DFT results

Calculations on CaHfIrO6 (#163) with DFT (r2SCAN) yield a largest spin moment within a sphere of 1.15 μB.
Calculations on Y2Ru3 (Cmce) with DFT (r2SCAN) yield a states at the Fermi level per eV per atom of its element (Y 4d) of 0.25 and a states at the Fermi level per eV per atom of its element (Ru 4d) of 0.70.
Calculations on CuAu6Zn5 (#65) with DFT (r2SCAN) yield a permittivity at 633 nm (ε1) of -14 and a permittivity at 633 nm (ε2) of 5.0.
With DFT (r2SCAN), we obtain for Li4Dy3YS8 (#166) a mean Bader basin volume (Li) of 3.9 Å³, a mean Bader basin volume (Dy) of 15.3 Å³, a mean Bader basin volume (Y) of 14.1 Å³ and a mean Bader basin volume (S) of 31.3 Å³.